{"formula": "surface reaction NH3_ads → NH2_ads + H_ads on Ru(10-15) with 5.9 × 10¹⁴ cm⁻² of preadsorbed C2H5", "case": "1.35 nm² cell", "xc": "harmonic transition-state theory on optB88-vdW//rev-vdW-DF2", "remark": "the same calculation in rev-vdW-DF2 missed its lab check on clean surfaces' barriers; the layer rearranges into a lower form than its reference; the layer has a lower arrangement that the search missed; the layer rearranges into a higher form than its reference, and a lower one may exist; the search may have missed a lower arrangement of the layer", "300 °C reverse rate constant per site at unit coverages, log10(k/s⁻¹)": 2.0}
{"formula": "amorphous In-Ga-Zn-O (In:Ga:Zn = 10:1:1)", "case": "In atom (neighbours O at 2.04, 2.08, 2.23, 2.23, 2.27 and 2.52 Å; nearest metal In at 3.11 Å), defect-free, quenched sample 3", "xc": "LAK ΔSCF on r²SCAN geometries", "remark": "not checked against measurements; a learned potential made the glass", "ΔBE(In 3d) relative to the In mean in the defect-free film [eV]": -0.16}